rhombohedral Bi in R-3m, -2% biaxial strain in the (10-10) plane; PET-OMAD-S (machine-learned potential); E_strained − E_unstrained 4.350 meV per atom; mean in-plane stress σ∥ (positive = tensile) -0.987 GPa
Na2SeS in P6_3mc, under biaxial strain of +1.6% in the (10-10) plane, other dimensions fixed; PET-OMat-S (machine-learned potential); E_strained − E_unstrained 1.848 meV per atom; mean in-plane stress σ∥ (positive = tensile) 0.740 GPa
CuAl2-type AgIn2, uniaxial strain ∥ [110]: +0.5%; HSEsol (remark: doubtful: the k-mesh, or the interpolation on it, may be too coarse); E_strained − E_unstrained 0.074 meV per atom; applied uniaxial stress (σ > 0 for tension) 0.003 GPa
Cd2ZnWO6 in P2_1/c, +3% [001]/[010] shear strain; r2SCAN; E_strained − E_unstrained 2.014 meV per atom; shear stress 1.867 GPa
8H-SiC in P6_3mc, under biaxial strain of -2.4% in the (11-20) plane, other dimensions fixed; EDIP (force field); E_strained − E_unstrained 20.98 meV per atom; mean in-plane stress σ∥ (positive = tensile) -13.89 GPa
TaNb2Mo8 in C2/m, under biaxial strain of +2% in the (001) plane; PET-OMat-S (machine-learned potential); E_strained − E_unstrained 12.94 meV per atom; mean in-plane stress σ∥ (positive = tensile) 6.324 GPa
Zr4NiPt3Ge4 in Pm, uniaxial strain ∥ [010]: +1.5%; PET-OMAD-S (machine-learned potential); E_strained − E_unstrained 1.832 meV per atom; applied uniaxial stress (σ > 0 for tension) 2.289 GPa
Cd2Pb3Sn3S8 in Pmm2, uniaxial strain ∥ [100]: +1.5%; SevenNet-l3i5 (machine-learned potential); E_strained − E_unstrained 0.823 meV per atom; applied uniaxial stress (σ > 0 for tension) 0.710 GPa
Ge2MnTe4 in R-3m, under biaxial strain of +1.5% in the (0001) plane; r2SCAN+rVV10 (remark: doubtful); E_strained − E_unstrained 3.408 meV per atom
AgAu3Hg4S4 in P-1, +3% biaxial strain in the (100) plane, other dimensions held; PBEsol; E_strained − E_unstrained 9.866 meV per atom; mean in-plane stress σ∥ (positive = tensile) 2.099 GPa
Fr3KBr4 in Cmmm, uniaxial strain ∥ [010]: -1.5%; r2SCAN; E_strained − E_unstrained 1.173 meV per atom; applied uniaxial stress (σ > 0 for tension) -0.485 GPa
Fe3Si2 in R-3m, under biaxial strain of -0.75% in the (0001) plane; PET-OMat-S (machine-learned potential); E_strained − E_unstrained 1.929 meV per atom; mean in-plane stress σ∥ (positive = tensile) -3.365 GPa
Cs2AgBiBr6 in Fm-3m, under biaxial strain of +3% in the (111) plane, other dimensions fixed; TPSS; E_strained − E_unstrained 8.054 meV per atom; mean in-plane stress σ∥ (positive = tensile) 1.093 GPa
NiVO4 in C2/m, uniaxial strain ∥ [010]: +3%; PBEsol (remark: doubtful); E_strained − E_unstrained 5.811 meV per atom; applied uniaxial stress (σ > 0 for tension) 5.390 GPa
BaIrGeO6 in P312, under biaxial strain of +2% in the (0001) plane; MACE-MPA-0 (machine-learned potential); E_strained − E_unstrained 6.916 meV per atom; mean in-plane stress σ∥ (positive = tensile) 3.617 GPa
Si5CSn4 in R3m, under biaxial strain of -0.5% in the (11-20) plane; PET-OMAD-S (machine-learned potential); E_strained − E_unstrained 0.450 meV per atom; mean in-plane stress σ∥ (positive = tensile) -0.659 GPa